Computed values

crystal & symmetry & case & theory & remark & result \\
\hline
Bi₂Sb₂SeTe₅ & R3m, no. 160 & -2.25% biaxial strain in the (0001) plane, other dimensions held & MACE-MPA-0+D3(BJ) (machine-learned potential) & - & energy relative to the unstrained cell 9.661 meV/atom; mean in-plane stress, positive in tension -2.262 GPa \\
ReMoS₂Se₂ & - & two-dimensional (2D) nanosheet, +1.5% biaxial strain in its plane & PET-MAD-S 1.6 (machine-learned potential) & - & energy relative to the unstrained cell 4.616 meV/atom; mean in-plane stress, positive in tension 1.579 N/m \\
L11 PdPt & R-3m & +4.5% shear strain between [11-20] and [0001] & EAM (force field) & - & energy relative to the unstrained cell 5.153 meV/atom; shear stress 2.451 GPa \\
Zn2SSe & R3m & -1.2% uniaxial strain along [0001] & PW91 & - & energy relative to the unstrained cell 1.040 meV/atom; uniaxial stress, positive in tension -1.238 GPa \\
Ga₃PAs₂ & Imm2, no. 44 & -1.5% uniaxial strain along [001] & GFN1-xTB (tight binding) & - & energy relative to the unstrained cell 0.987 meV/atom; uniaxial stress, positive in tension -0.885 GPa \\
rutile TiO2 & P42/mnm & +1% biaxial strain in the (001) plane & LDA & - & energy relative to the unstrained cell 2.252 meV/atom; mean in-plane stress, positive in tension 3.898 GPa \\
KNa₃Ga₆ & I4mm, no. 107 & +3% biaxial strain in the (001) plane & LDA & doubtful & energy relative to the unstrained cell 12.34 meV/atom \\
3R-MoSe₂ & - & -1% biaxial strain in the (0001) plane & GFN1-xTB (tight binding) & doubtful: it relaxed to a cell whose proportions differ from the given one's by over 8% & energy relative to the unstrained cell 1.958 meV/atom; mean in-plane stress, positive in tension -1.591 GPa \\
Cd2SSe & P3m1 & -3.6% biaxial strain in the (0001) plane, other dimensions held & PBE & - & energy relative to the unstrained cell 29.00 meV/atom; mean in-plane stress, positive in tension -4.660 GPa \\
TiTaC2 & R-3m & +0.5% biaxial strain in the (0001) plane & SevenNet-0 (machine-learned potential) & - & energy relative to the unstrained cell 0.657 meV/atom; mean in-plane stress, positive in tension 1.992 GPa \\
SnSSe & P3m1, no. 156 & -1.2% biaxial strain in the (0001) plane & rev-vdW-DF2 & - & energy relative to the unstrained cell 2.905 meV/atom; mean in-plane stress, positive in tension -1.564 GPa \\
ferroelectric LiTaO₃ & R3c, no. 161 & +2.4% biaxial strain in the (11-20) plane, other dimensions held & LDA & - & energy relative to the unstrained cell 12.43 meV/atom; mean in-plane stress, positive in tension 7.709 GPa \\
Y₂Al₂GeSi & C2/m, no. 12 & +3% biaxial strain in the (100) plane, other dimensions held & PET-OMAD-S (machine-learned potential) & - & energy relative to the unstrained cell 23.03 meV/atom; mean in-plane stress, positive in tension 5.769 GPa \\
GaAlPSb & R3m, no. 160 & +3% biaxial strain in the (10-10) plane & PBE & - & energy relative to the unstrained cell 17.18 meV/atom; mean in-plane stress, positive in tension 3.461 GPa \\
WSeTe & - & two-dimensional (2D) nanosheet, +4.5% biaxial strain in its plane & PBE & - & energy relative to the unstrained cell 47.70 meV/atom; mean in-plane stress, positive in tension 4.573 N/m \\
HfTiO₄ & Pnc2, no. 30 & +1.2% biaxial strain in the (001) plane & RPBE & - & energy relative to the unstrained cell 3.246 meV/atom; mean in-plane stress, positive in tension 3.862 GPa \\
ZrTiSn₂S₈ & - & two-dimensional (2D) nanosheet, +2% biaxial strain in its plane & PBE & - & energy relative to the unstrained cell 7.146 meV/atom; mean in-plane stress, positive in tension 1.495 N/m \\
LaLuO3 & P3m1 & -1% biaxial strain in the (0001) plane & PET-OMat-S (machine-learned potential) & - & energy relative to the unstrained cell 2.384 meV/atom; mean in-plane stress, positive in tension -2.623 GPa \\
B₃PSb₂ & P3m1, no. 156 & -1% biaxial strain in the (0001) plane & SevenNet-0 (machine-learned potential) & - & energy relative to the unstrained cell 2.337 meV/atom; mean in-plane stress, positive in tension -2.309 GPa \\
alpha-cristobalite SiO2 & P41212 & -1% uniaxial strain along [001] & SevenNet-l3i5 (machine-learned potential) & - & energy relative to the unstrained cell 0.214 meV/atom; uniaxial stress, positive in tension -0.446 GPa \\
MnTi₂SnO₆ & R3, no. 146 & +0.5% biaxial strain in the (0001) plane & SevenNet-0 (machine-learned potential) & - & energy relative to the unstrained cell 0.482 meV/atom; mean in-plane stress, positive in tension 1.280 GPa \\
Zr2Ti3N5 & R-3m & +4.5% shear strain between [0001] and [1-100] & PET-MAD-S 1.6 (machine-learned potential) & - & energy relative to the unstrained cell 12.29 meV/atom; shear stress 8.352 GPa \\
Li₂NiMn₃O₈ & R3̄m, no. 166 & +1% biaxial strain in the (0001) plane, other dimensions held & r2SCAN & not the ground state; doubtful: it includes the strain energy of another functional's geometry & energy relative to the unstrained cell 7.088 meV/atom \\
LaTaO₄ & I4̄m2, no. 119 & +0.5% uniaxial strain along [110] & optB88-vdW & - & energy relative to the unstrained cell 0.118 meV/atom; uniaxial stress, positive in tension 0.451 GPa \\